Computed values

* rhombohedral InGa2AlSe6 (R3, rhombohedral): PBE+D3(BJ) (remark: doubtful) density of states within about 0.2 eV of the Fermi level 0.012 states/eV per atom
* Au3CuSn4 (P-3m1): revPBE density of states within about 0.2 eV of the Fermi level 0.372 states/eV per atom
* trigonal InBiS2 (P3m1, trigonal), keeping the AuBiS2 lattice: PBEsol density of states within about 0.2 eV of the Fermi level 0.297 states/eV per atom, mean Fermi velocity 2.864 10⁵ m/s
* orthorhombic Ni3Fe5 (Cmm2, orthorhombic), pressure: 12 GPa: PBEsol (remark: doubtful) density of states within about 0.2 eV of the Fermi level 0.993 states/eV per atom
* cubic FeAg3 (Pm-3m, cubic), keeping the AlAg3 lattice: PBEsol density of states within about 0.2 eV of the Fermi level 1.632 states/eV per atom, mean Fermi velocity 2.121 10⁵ m/s, spin polarisation near the Fermi level -79.27 %, largest spin moment on one atom 2.997 μB
* AgCuMn2As2 (Pmm2): LDA density of states within about 0.2 eV of the Fermi level 0.322 states/eV per atom, largest spin moment on one atom 3.224 μB
* trigonal PtHgIn (P3m1, trigonal), under biaxial strain of -3.6% in the (0001) plane, other dimensions fixed: rSCAN density of states within about 0.2 eV of the Fermi level 0.361 states/eV per atom
* trigonal TaVC (P3m1, trigonal): r2SCAN density of states within about 0.2 eV of the Fermi level 0.320 states/eV per atom, mean Fermi velocity 2.991 10⁵ m/s
* orthorhombic InCuO (Cmme, orthorhombic): WC (remark: doubtful) density of states within about 0.2 eV of the Fermi level 0.110 states/eV per atom
* beta-CoAl, keeping the CoFe lattice: WC density of states within about 0.2 eV of the Fermi level 0.392 states/eV per atom, mean Fermi velocity 3.040 10⁵ m/s, largest spin moment on one atom 0.000 μB
* tetragonal LiLaAg2 (P4/mmm, tetragonal), +1.6% uniaxial deformation along [110], cell otherwise fixed: LDA (VWN) density of states within about 0.2 eV of the Fermi level 0.655 states/eV per atom, mean Fermi velocity 5.140 10⁵ m/s
* rhombohedral NbSi4CGe4 (R3m, rhombohedral): LDA density of states within about 0.2 eV of the Fermi level 0.407 states/eV per atom
* PdNiGe2 (Pmn21), +1% uniaxial strain along [001]: LAK density of states within about 0.2 eV of the Fermi level 0.291 states/eV per atom
* orthorhombic Zr2VRu3Si3 (Amm2, orthorhombic), +1% (001) biaxial strain: PBEsol density of states within about 0.2 eV of the Fermi level 0.639 states/eV per atom, spin polarisation near the Fermi level 18.45 %, largest spin moment on one atom 0.866 μB, energy relative to the unstrained cell 3.014 meV/atom, mean in-plane stress, positive in tension 3.488 GPa
* In2BiF (P4/nmm), -0.8% biaxial strain in the (001) plane: r2SCAN+rVV10 density of states within about 0.2 eV of the Fermi level 0.243 states/eV per atom
* MoZrTaS6, sheet, on the lattice of MoZrTaSe6: PBE density of states within about 0.2 eV of the Fermi level 0.442 states/eV per atom, largest spin moment on one atom 1.670 μB